DFT results

crystal, functional, remark, "relative energy of substitutional Zn, referenced to the most stable Zn state there [eV]", relative stability of the Zn_Cu–V_Cu pair (energy above the most stable Zn state there) [eV]
bulk diffusion of Zn in Cu, r²SCAN, this method missed its lab check, 0.00, 1.09